{"compound": "SiH₂F₂_ad → SiH₂F_ad + F_ad on TiSi₂(021) (C49 phase, Si termination, axes b > c > a)", "method": "rev-vdW-DF2", "remark": "not checked against measurements", "reaction energy E_rxn, non-interacting separate adsorbates [eV]": -0.63}
{"compound": "TiO₂ in the rutile structure", "system": "(001)-oriented film at 25% of the full misfit strain on RhO₂, P42/mnm symmetry, axes of the ideal rutile cell, a ≤ b", "method": "DFT-LDA", "remark": "the same calculation in PBEsol on the r2SCAN+rVV10 structure missed its lab check", "ε∞ along a": 7.51, "high-frequency dielectric constant along b": 7.51, "electronic (ion-clamped) permittivity along c": 8.82}
{"compound": "hexagonal Zr₅SiSb₃", "space_group": "P6₃/mcm", "system": "relaxed using the r2SCAN functional", "method": "r2SCAN + Boltzmann transport with a constant mean free path", "remark": "this method missed its lab check", "low-field ordinary Hall constant at 295 K for a field applied along the a direction (positive if hole-like) [×10⁻¹⁰ m³/C]": -22.2, "low-field ordinary Hall coefficient RH at 295 K for B ∥ c [×10⁻¹⁰ m³/C]": -2.48, "orientationally averaged weak-field ordinary Hall coefficient at 295 K [×10⁻¹⁰ m³/C]": -15.7}
{"compound": "amorphous SiO₂ with 4.1×10¹⁴ OH/cm²", "system": "reaction O-H* + O-Zr(C5H5)(NMe2)2* → (O)2Zr(C5H5)(NMe2)* + HNMe2 (later ligand exchange; following O-H* + ZrCp(NMe2)3 → O-Zr(C5H5)(NMe2)2* + HNMe2; the grafted Zr is bonded to one O of the surface), slab model with a 1.45 nm² lateral cell", "method": "HSE06-D3(BJ)//r2SCAN+rVV10", "remark": "r2SCAN+rVV10 missed its lab check on barriers; one patch of a glass that a learned potential made", "activation barrier [eV]": 0.42, "ΔE‡_rev (adsorbed products) [eV]": 0.80, "effective energy barrier including the desorption step (largest climb from any state to any later state) [eV]": 0.52}
{"compound": "polar orthorhombic (Pca21) ZrO₂ with Ba on 3.12% of the cation sites and compensating vacancies on 1.56% of the O sites", "system": "film orientation (111), +1% biaxial strain, Zr₃₁BaO₆₃ simulation cell, one quasi-random structure", "method": "r2SCAN+rVV10", "mean atomic charge of Ba from Bader analysis [e]": 1.53, "mean atomic charge of Zr from Bader analysis [e]": 2.68, "mean atomic charge of O from Bader analysis [e]": -1.35}
{"compound": "bare (110) face of tungsten", "system": "WCl5 adsorbed, 1.13 nm² of surface per supercell", "method": "r2SCAN+rVV10", "remark": "a lower, reacted state exists", "change in the surface-normal dipole moment per cell on adsorption, positive if its positive end is on the vacuum side [e Å]": -0.34, "adsorption-induced change in work function, ΔW [eV]": 0.53, "vibrational zero-point term in the adsorption energy [eV]": 0.02, "ΔS_ads (harmonic, 250 °C, 1 bar) [J/(mol K)]": -201}
{"compound": "SiMeCl3 adsorbed on fluorinated α-Al2O3(0001), with 15.3 bridging F per nm²", "system": "associative (non-dissociative) adsorption at 0.73 nm⁻²", "method": "r2SCAN+rVV10", "Q_Bader(adsorbate), net [e]": 0.02, "VL shift upon adsorption [eV]": 0.18}
{"compound": "H₃PO₄-aided reaction of SiF₃-N(SiH₃)₂ (SiN cluster model) with liquid water to break the Si-N bond", "system": "3 additional explicit H₂O, etchant at 1 mol L⁻¹, associative reaction path", "method": "LC-ωPBE-D3(BJ)/SMD//B3LYP-D4", "remark": "this method missed its lab check", "G_rel of the reactant complex (RC) at 25 °C, with the infinitely separated reactants set to zero [kJ mol⁻¹]": 22.4, "activation free energy from the separated reactants to the first transition state (Si–O bond formation) at 25 °C [kJ mol⁻¹]": 37.8, "relative Gibbs energy of intermediate 1 (adduct, 25 °C, separated reactants = 0) [kJ mol⁻¹]": 13.9, "ΔG of the second intermediate vs. separated reactants (adduct, 25 °C) [kJ mol⁻¹]": 28.7, "Gibbs free energy of TS3 (H transfer) relative to the separated reactants at 25 °C [kJ mol⁻¹]": 34.3, "Gibbs energy of the third reaction intermediate (adduct) minus the summed Gibbs energies of the individual reactants at 25 °C [kJ mol⁻¹]": 4.3}
{"compound": "tetragonal NbP", "space_group": "I4₁md", "system": "[11̄0](001) slip, interplanar spacing 1.91 Å at the slip plane", "method": "PBEsol on r2SCAN geometries", "remark": "not checked against measurements", "unstable SFE with out-of-plane relaxation only [mJ/m²]": 1669}
{"compound": "TiN(111) + 1 ML O (next-layer N sites) + 1/3 ML H (on O)", "system": "full inhibitor layer of butylphosphonic acid (bound by BuPO3H2 → BuPO3H2*), A = 1.62 nm², θ = 4.9 molecules nm⁻²", "method": "transition-state theory on r2SCAN+rVV10", "remark": "this method missed its lab check on layers' densities and losses", "base-10 logarithm of the rate constant for desorption of the intact molecule in s⁻¹ at 150 °C": 0.6, "base-10 logarithm of the rate constant for desorption of the intact molecule in s⁻¹ at 250 °C": 4.3, "base-10 logarithm of the rate constant for desorption of the intact molecule in s⁻¹ at 350 °C": 6.8, "base-10 logarithm of the rate constant for desorption of the intact molecule in s⁻¹ at 450 °C": 8.5}
{"compound": "loss of a C atom from CH₃C(C)NH* to the Rh(111) surface, leaving CH₃CNH* + C*", "method": "rev-vdW-DF2", "C–C distance at the transition state (breaking bond) [Å]": 1.97, "magnitude of the imaginary frequency at the transition state in the rigid-slab approximation [cm^-1]": 375, "net Bader charge of the adsorbate at the transition state [e]": -0.44, "ΔE_ZPE‡ for the forward reaction [eV]": -0.07}
{"compound": "single Pd atom on freestanding monolayer h-BN with one N vacancy", "method": "HSE06+rVV10 on r2SCAN+rVV10 geometries", "remark": "not checked against measurements", "crossing barrier from the upper face to the lower face, with the landed adatom as initial state [eV]": 3.91, "crossing barrier from the lower face to the upper face, with the landed adatom as initial state [eV]": 3.91}